First-principles data

Sn3NiIr7Ge (Cm, #8) by N12 (remark: doubtful: it includes the strain energy of another functional's geometry) => energy of mixing from Ir7NiGe4 and Ir7NiSn4 in the C2/m structure 19.19 meV/atom